| crystal | space group | case | method | remark | result |
|---|---|---|---|---|---|
| wurtzite-structure Al0.75Sc0.25N with 8.33% of its cation sites occupied by Y | - | (0001) film at +2% biaxial strain, one quasi-random Al32Sc12Y4N48 cell, lowest unconstrained path found for polarization reversal in 48 formula units | r2SCAN+rVV10 | - | volume per cation site at the transition state 23.81 Å3; saddle-point c/a ratio 1.463; calculated bandgap energy (at the transition state) 2.86 eV |
| O in place of one Si atom 0.3 Å below the Si-terminated C49-TiSi2(021) surface | - | axes a < c < b, O relaxes off the site | rev-vdW-DF2 | this method missed its lab check on pure metals; the real surface would probably be partly covered by its own adatoms | formation energy of substitutional O on the Si site relative to H2O(g) − H2(g) and Si(s) -0.82 eV; E_segr from a like site at 5.1 Å depth to this site (negative if exothermic) -2.77 eV |
| coherently strained Ag film on a MoS2 monolayer | - | - | GGA-PBEsol | the same calculation in r2SCAN+rVV10 missed its lab check on wetting | ΔEf (ML 1) per atom vs. unstrained bulk metal, negative for wetting 0.94 eV; energy change per atom on transferring metal from its unstrained bulk to monolayer 2 0.13 eV; energy change per atom on transferring metal from its unstrained bulk to monolayer 3 0.01 eV; Δγ = (EML/sub − E_sub − N E_bulk)/A 1.76 J m-2; energy released per atom on forming the first monolayer from free gas-phase atoms (positive if exothermic) 2.15 eV |
| a-Al2O3 with a surface OH coverage of 7.2 per nm² | - | inhibitor layer of aniline (bound by aniline + OH* → C6H6N* + H2O), 1.11 nm² cell | ωB97M-V//r2SCAN+rVV10 | r2SCAN+rVV10 missed its lab check on layers' densities and losses; one patch of a glass that a learned potential made; the slab has a lower form | ΔE per molecule added, θ = 0 → 0.9 nm⁻² 0.06 eV; ΔE per molecule added, θ = 0.9 → 1.8 nm⁻² 0.15 eV; ΔE per molecule added, θ = 1.8 → 2.7 nm⁻² 0.14 eV; ΔE per molecule added, θ = 2.7 → 3.6 nm⁻² 0.39 eV |
| free-standing cubic (P-43m) HfO2(111) slab with 5 cation layers | - | with 1 HF taken up on each face per 44 Å² cell | r2SCAN on r2SCAN+rVV10 geometries | not checked against measurements | ΔE_bulk of the parent phase relative to the m-phase (P21/c) 176.4 meV per cation |
| pristine Mo(110) compared with an amorphous Si3N4 surface carrying 4.3 NH2 and 4.3 NH groups per nm² | - | initial uptake of MoCl5 after the inhibitor (dimethylamino)trimethylsilane (100 Pa; a full layer wherever it stays), precursor at 10 Pa | transition-state theory on rev-vdW-DF2//r2SCAN+rVV10 (no better than guessing on published processes) | this method missed its lab check on sticking probabilities; first steps on ideal surfaces, not a film's selectivity; one patch of a glass that a learned potential made; the slab has a lower form; this approach missed its lab check on selectivity; uptake on Mo(110) may be too high; uptake on Si3N4 may be too high | base-10 logarithm of the uptake rate on Mo(110) relative to Si3N4 at 250 °C 0.0; base-10 logarithm of the uptake rate on Mo(110) relative to Si3N4 at 400 °C 0.5 |
| monoclinic (P21/c) ZrO2 where La occupies 3.12% of the cation sites and F occupies 1.56% of the anion sites | - | stress-free, one quasi-random Zr31LaO63F cell | r2SCAN+rVV10 | - | effective coordination number of F 2.7; mean bond distance of F to its bonded neighbours 2.234 Å |
| gaseous SiMe3(NC4H8) | - | name: trimethyl(pyrrolidino)silane | ωB97X-D3(BJ) | - | Hirshfeld partial charge on silicon 0.41 e; net charge on each methyl ligand from Hirshfeld population analysis -0.09 e; Hirshfeld charge on the pyrrolidino ligand -0.12 e |
| anatase TiO2 with 1 Be for Ti and 2 Ta for Ti in 8 formula units | - | lowest arrangement found, stress-free, space group P1, the ideal anatase cell's axes a ≤ b, single domain at 0 K and fixed strain | r2SCAN+rVV10 with PBEsol's Born charges and ε∞ | this method missed its lab check; the cell is polar, so this may be a frozen ferroelectric's response | Tr(ε_static)/3 37.3; static κ along the a axis 43.2; static κ along the b axis 48.3; static permittivity parallel to the c axis 20.4 |
| bare tungsten(110) | - | reaction MoO2Cl2 → MoO2Cl* + Cl* at a full inhibitor layer of pyridine (bound by pyridine → C5H4N* + ½ H2; 4.7 per nm²), 1.48 nm² cell, gas at 10 Pa | transition-state theory on optB88-vdW//r2SCAN+rVV10 | not checked against measurements; from a constrained structure, not a true saddle; the adsorbed precursor is ionized, so this holds only at about one per cell; the inhibitors move aside, over an unknown barrier; the top may be a constrained point on the way into the layer; with estimated vibrations | log10 of the rate constant from the adsorbed state in s⁻¹ at 400 °C 3.1 |
| the gas-phase reaction Cd(OiPr)2 → Cd(OiPr) + OiPr | - | - | r2SCAN-D4//PBE0-D3(BJ) | not checked against measurements | BDE_298 270.1 kJ mol⁻¹ |
| wurtzite AlN | P63mc, #186 | P_N, with the pure elements as reservoirs | r2SCAN with HSE06 band edges | not checked against measurements | ΔHf (EF = E_VBM + Eg/2) 4.54 eV; preferred defect charge q with the electron chemical potential at mid-gap 0.00 e |
| dissociative electron attachment to gas-phase SnCl2 yielding SnCl⁻ + Cl | - | - | CCSD(T)//ωB97X-D3(BJ) | not checked against measurements | thermochemical onset at 0 K 2.53 eV |
| IrF6 | Pnma | - | rev-vdW-DF2 | not checked against measurements; open d shells are described poorly without a U | Gibbs formation energy at 200 °C under 1 bar F2, from solid Ir, harmonic phonons -1.195 eV/atom; Gibbs formation energy at 300 °C under 1 bar F2, from solid Ir, harmonic phonons -1.132 eV/atom; Gibbs formation energy at 400 °C under 1 bar F2, from solid Ir, harmonic phonons -1.070 eV/atom |
| CC(O)CHC(CF3)O* → CHC(CF3)O* + CCO* on Ru(0001) | - | - | rev-vdW-DF2 | this method missed its lab check | reaction barrier measured from the adsorbed reactant 0.53 eV |
| monoclinic ZrO2(001) on amorphous SiO2 | - | O atom (bonded to 2 Si at 1.61 Å with an angle of 155°; 6.7 Å into the amorphous SiO2 from the interface) in a stack | PBEsol ΔSCF on HSE06 geometries | atoms' shifts narrowly missed their lab check; one small model of the interface; includes this model's interface dipole | O 1s XPS chemical shift from the mean line in the interior of the monoclinic ZrO2 layer 2.02 eV; initial-state part of the O 1s shift (relative to the mean line inside the monoclinic ZrO2) 0.07 eV; final-state (screening) part of the O 1s shift (relative to the mean line inside the monoclinic ZrO2) 1.95 eV |
| aqueous cleavage of the Zn-O bond of Zn(OH)(H2O)2-OZn(OH)(H2O)2 (a cluster model of an oxide of In, Ga, Zn or Sn, such as IGZO or ITO) by water (helped by NH3) | - | 3 further explicit waters, etchant at 1 mol/L, hydrolysis | ωB97M-V/C-PCM//B3LYP-D4 | this method missed its lab check; the change with temperature is unreliable; the metal has fewer neighbors than in many solids, so may react far more easily than its film; the metal may hold too few waters; ωB97M-V's barriers on metals are below measured ones; forms with a further bridge, which can be much lower, were left out | base-10 logarithm of the per-bond Eyring rate in s⁻¹ at 80 °C and an etchant concentration of 1 mol L⁻¹ 2.8 |
| an isolated pair of neutral P and S atoms | - | lowest electronic state found, classical scattering by the repulsive part of the potential, S striking P at rest, by laboratory energy | scalar-relativistic r2SCAN | not checked against measurements | nuclear stopping cross-section Sn(E) at E = 204 eV 318 eV Å²; nuclear stopping cross-section Sn(E) at E = 611 eV 513 eV Å²; nuclear stopping cross-section Sn(E) at E = 2035 eV 762 eV Å²; nuclear stopping cross-section Sn(E) at E = 6105 eV 953 eV Å² |
| the gas-phase reaction InCl2(O2CH) → InHCl2 + CO2 | - | - | PBE0-D3(BJ) | not checked against measurements | enthalpy change of the reaction at 298 K 67.2 kJ mol⁻¹; reaction entropy at 298 K and 1 bar 152 J/(mol K) |
| α-cristobalite SiO2(101) surface with 4.9 single silanol groups per nm² | - | O atom (in C6H14O3V; bonded to V; accepting an H bond from O) of the adsorbed product of the step O-H* + VO(OiPr)3 → O-VO(OiPr)2* + iPrOH, coverage 0.61 per nm² | r2SCAN+rVV10 | the product may have lower forms | d_O-V 1.59 Å; d(H···A) of the H-bond accepted from O 2.07 Å; height h above the top non-H atom of the adsorbate-free slab 1.6 Å |
| cubic Ta | Im-3m, #229 | in tension along [110], other stresses relaxed | RPBE | not checked against measurements; in r2SCAN an instability sets in before the peak | nominal tensile strain at the stress maximum 35 % |
| nitrided SiO2 on the polar faces of 4H-SiC | - | Si atom (bonded to 2 O at 1.56 to 1.61 Å, 1 H at 1.65 Å and 1 N at 1.66 Å; 3.0 Å from the defect's centre; 1.4 Å into the amorphous SiO2 from the interface at the Si face (0001) of 4H-SiC) at an O vacancy (charge +2; 2.0 Å into the amorphous SiO2 from the interface at the Si face (0001) of 4H-SiC) in a stack | PBEsol ΔSCF on HSE06 geometries | atoms' shifts narrowly missed their lab check; one small model of the interface; atoms move off their sites; the frozen core made Si's shifts 12% too large in test molecules; includes this model's interface dipole | EB(Si 2p) − ⟨EB⟩(Si 2p inside defect-free 4H-SiC) 2.49 eV; initial-state Si 2p CLS vs. the mean line of the defect-free 4H-SiC interior 1.86 eV; final-state shift ΔE_final(Si 2p) vs. the mean line inside defect-free 4H-SiC 0.63 eV |
| monoclinic O3W | P21/c, #14 | F_i | r2SCAN with HSE06 band edges | a lower state may be missing; the host's gap is unsure; the carriers probably lie mostly on the host's atoms | trap level Et − Ev (+/-) 1.73 eV; trap depth Ec − Et (+/-) 1.38 eV |
| 4H-CSi | - | Rh_Si, on the hexagonal site of Si, net spin 1 μB at charge 0 and 2 μB at charge -1 | HISS | from an extrapolated curve; such barriers missed their lab check, and real ones can be far lower | classical e⁻ capture barrier (CCD curve crossing, q_initial = 0) 0.62 eV |